Calculated properties

* HF-mediated Si–O bond scission in the SiO₂ model cluster Si(OH)₃-OSi(OH)₃ in water, 4 further explicit waters, etchant at 1 mol/L, associative path: PBE0-D3(BJ)/SMD//B3LYP-D4 (remark: this method missed its lab check) Gibbs energy of the product complex relative to the separated reactants (25 °C) -2.2 kJ/mol
* amorphous Ga-Zn oxide (Ga:Zn = 1:2), Zn atom (bonded to 4 O; 3.61 Å from the defect) (the higher in coupling of 2 such) at an O vacancy holding two H (charge 0; as two H on metals; the missing O was bonded to 2 Ga and 1 Zn; nearest metals Zn at 1.7 Å, Ga at 2.3 Å, Ga at 2.3 Å, Zn at 3.4 Å and Ga at 3.4 Å): r²SCAN (remark: such values missed their lab check; a learned potential made the glass) quadrupole coupling C_Q of ⁶⁷Zn 26.8 MHz, field-gradient asymmetry η 0.11
* reaction ZrCpCl3(g) + Si2H6(g) → ZrSi2(s) + CpH(g) + H2(g) + 3 HCl(g): r2SCAN+rVV10//rev-vdW-DF2 (remark: this method missed its lab check, putting depositions too far uphill) electronic reaction energy 3.46 eV, reaction free energy with each gas at 1 bar (200 °C) 1.79 eV, reaction free energy with each gas at 1 bar (300 °C) 1.45 eV, reaction free energy with each gas at 1 bar (400 °C) 1.12 eV
* amorphous In-Ga-Zn oxide (In:Ga:Zn = 1:4:1), O atom (bonded to 1 In, 1 Ga and 1 Zn; 2.94 Å from the defect) at interstitial H (charge -1; as H on metal; nearest metals Zn at 1.7 Å, In at 1.8 Å, Ga at 2.8 Å, Ga at 2.9 Å and Ga at 3.4 Å): r²SCAN (remark: such values missed their lab check; a learned potential made the glass; usually not the lowest form at this charge) quadrupole coupling C_Q of ¹⁷O 5.87 MHz, field-gradient asymmetry η 0.61
* COOH adsorbed on Ru(0001) precovered with 1.9 chd per nm², 1.59 nm² cell, chd: 1,3-cyclohexadiene: r2SCAN+rVV10//rev-vdW-DF2 (remark: the same calculation in rev-vdW-DF2 missed its lab check on clean surfaces; the clean surface's cell may differ in width) change in adsorption energy from the clean surface (positive if weaker) 0.00 eV
* amorphous Ga-Zn oxide (Ga:Zn = 5:1), Ga atom (bonded to 4 O; 3.17 Å from the defect) at an O vacancy holding two H (charge +2; as one H on metal and a hydroxyl; the missing O was bonded to 3 Ga; nearest metals Ga at 1.9 Å, Ga at 2.0 Å, Ga at 2.1 Å, Zn at 3.0 Å and Ga at 3.1 Å): LAK on r2SCAN geometries (remark: such values missed their lab check; a learned potential made the glass) quadrupole coupling C_Q of ⁷¹Ga -8.0 MHz
* Co [Fm-3m], Ru-O pair (Ru on Co's site and interstitial O), 108-site supercell, 3.97 Å apart, sharing 1 host neighbour, O beside 6 Co, parallel moments: PBEsol on rescaled r2SCAN geometries (remark: not checked against measurements) binding energy (positive if they attract) -0.002 eV
* sinoite (disilicon dinitride oxide), defect pair of a P-for-Si substitution and a F-for-O substitution, in its lowest form at each charge: DD-r2SCAN (remark: not checked against measurements) transition level above valence band (+1/0) 3.25 eV, pressure coefficient of the transition level's height above the valence band (+1/0) 35 meV/GPa, pressure coefficient of the transition level's depth below the conduction band (+1/0) 28 meV/GPa
* Ru_Co at the Si-terminated CoSi₂(111)/Ta-terminated WC-type TaN(0001) coincidence interface, one solute atom per 0.86 nm², matched at 7:12 surface cells, rotated by 10.9°, TaN strained by -2.2% and -2.2%: GGA-PBEsol (remark: not checked against measurements; an idealized interface, with no sites tried inside the TaN) segregation energy from a substitutional site in bulk CoSi2 (negative if bound) (most stable site) -1.02 eV
* amorphous indium gallium zinc oxide with an atomic ratio of In:Ga:Zn = 2:1:2, O atom (bonded to 3 In and 1 Zn; 3.40 Å from the defect) at an O vacancy (charge +2; the missing O was bonded to 3 In; nearest metals In at 2.3 Å, In at 2.4 Å, In at 2.5 Å, Zn at 3.2 Å and In at 3.4 Å): LAK on r2SCAN geometries (remark: such values missed their lab check; a learned potential made the glass; includes a lasting rearrangement of the glass) quadrupole coupling C_Q of ¹⁷O -2.90 MHz
* atomic Cl on IrSi(011) (axes b < a < c, Si-terminated) precovered with 2.5 CH₂CHCH₂ per square nanometre, 1.57 nm² cell: r2SCAN+rVV10//rev-vdW-DF2 (remark: the same calculation in rev-vdW-DF2 missed its lab check on clean surfaces) adsorption energy (negative if bound) -3.18 eV, change in adsorption energy from the clean surface (positive if weaker) 0.62 eV
* amorphous In-Zn-O with In:Zn = 1:2, In atom (bonded to 4 O; to 5 O without the defect; 3.12 Å from the defect) at interstitial H (charge -1; as a hydroxyl; nearest metals Zn at 2.3 Å, In at 2.4 Å, Zn at 2.5 Å, Zn at 2.6 Å and In at 3.1 Å): LAK on r2SCAN geometries (remark: such values missed their lab check, which had only other elements; a learned potential made the glass; it may ionize in a larger cell; metals trap two of the electrons, and in HSE06 such forms are almost never as stable as charge +1; includes a lasting rearrangement of the glass) quadrupole coupling C_Q of ¹¹⁵In 191 MHz